Crystal	Symmetry	Case	experimental value	Theory	Remark	Result
MgSnFeF6	C2	neutral F vacancy (site 1 of 3), 27-atom cell	-	DFT-HSE06	doubtful	calculated maximum bandgap in the neighbourhood of the Fermi energy 1.998 eV
TiNi4Cu3	I4/mmm	(100) surface, 7.3 Å film	-	DFT-r2SCAN	-	average nearest-neighbour interatomic distance 2.425 Å; z_max − z_min of the slab's atomic positions 5.699 Å; shortest interatomic distance 2.360 Å
CaMo6S8	R-3	B substituting for S (next to 1 Ca and 3 Mo), 1 in 16	-	DFT-r2SCAN	-	lattice parameter a 9.307 Å; c 11.23 Å; ⟨d⟩ from the doped site to its 4 NNs 2.303 Å; atomic volume change ΔΩ/Ω0 0.078 %
DyAg2In	Fm-3m	-	-	PET-OMat-S (machine-learned potential)	-	E_f -0.37 eV per atom
wurtzite ZnSe	P63mc	Pt_Zn, 1 in every 18 substituted	-	DFT-PBEsol	-	total spin moment per cell 1.97 μB; largest on-site spin moment 0.724 μB
ZnIn8	-	slab cut parallel to the (100) plane, ~10 Å thick ({110} of the parent cubic lattice)	-	mTASK	-	DOS within ~0.2 eV of EF 0.365 states/eV per atom
Pd8InSn2	Immm	(001) surface, 18.2 Å film	-	DFT-r2SCAN	-	surface energy 1.40 J/m2
FeP4	C2221	(110) surface, 8.9 Å film	bulk FeP4 (monoclinic, P21/c): band gap 0.32 eV (300 K, thermal gap, twice the resistivity activation energy, resistivity vs temperature)	DFT-HSE06	-	calculated smallest direct gap 1.948 eV
BaPdO3(11-20)	P63mc	5.7 Å thick	-	DFT-r2SCAN	-	surface energy 0.78 J/m2
Mo4S4Se3Te	Cm	neutral V_Se (site 1 of 3), supercell of 24 atoms	-	r2SCAN+D3(BJ)	doubtful	total spin moment per cell 0.125 μB; largest on-site spin moment 0.085 μB
Mo2SSeTe2	C2/m	-	-	r2SCAN+D3(BJ)	-	average volume per atom 22.2 Å³ per atom
Nb3Mo3CuAl	R3	Au_Cu, 1 in every 4 substituted	-	DFT-PBEsol	-	DOS within ~0.4 eV of EF 1.056 states/eV per atom
FeCu2Al4	I4/mmm	(101) surface, 11.5 Å film	-	DFT-r2SCAN	-	DOS within ~0.2 eV of EF 0.434 states/eV per atom
HfSeTe(110)	F-43m	11.0 Å thick	-	MS-PBEl	doubtful: it includes the strain energy of another functional's geometry	surface energy 0.32 J/m2
CaCoNiSi2	I-4m2	neutral V_Ca, supercell of 25 atoms	-	DFT-r2SCAN	-	average outward relaxation of the first-neighbor shell around the defect -0.013 Å; maximum change in position of a host atom 0.050 Å
LaYSeS	R3m	neutral Y vacancy, 28-atom cell	-	N12-SX	-	DOS within ~0.4 eV of EF 0.315 states/eV per atom
HfTiPd	Pnma	-	-	TASK	-	DOS within ~0.4 eV of EF 0.917 states/eV per atom
Sc2InAl2N5(010)	Imm2	4.4 Å thick	-	DFT-PBEsol	-	ionisation energy 4.21 eV
Na2RaAs2	I4/mmm	Sn_As, 1 in every 18 substituted	-	DFT-r2SCAN	-	lattice parameter a 4.813 Å; c 12.33 Å; average nearest-neighbor distance at the doped site 2.670 Å; atomic volume change ΔΩ/Ω0 1.656 %
Ti5GaSi2	I4/mcm	neutral Ga_Ti (11-fold site), 32-atom supercell, elemental reference states	-	r2SCAN+D3(BJ)-ATM	-	ΔEf 1.23 eV
Bi3Se3O(0001)	P63/m	15.1 Å thick	-	DFT-HSE06	-	DOS within ~0.2 eV of EF 0.356 states/eV per atom
CsInBr3	P-1	-	-	HISS	-	calculated E_gap 4.08 eV
PbN2S2	P212121	Se_S (1-fold site), 1 in every 16 substituted	-	rVV10	-	substitutional energy 0.33 eV
scheelite ScVO4(001)	-	7.9 Å thick	-	r2SCAN+D3(BJ)-ATM	-	ionisation energy 8.14 eV